{"compound": "Ga2AlAsP2", "space_group": "C2", "method": "SevenNet-0 (machine-learned potential)", "remark": "doubtful: the cell and its end members may not have kept one structure", "alloy formation enthalpy from the F222 parent compounds Ga2AlAs3 and Ga2AlP3 [meV/atom]": 22.25}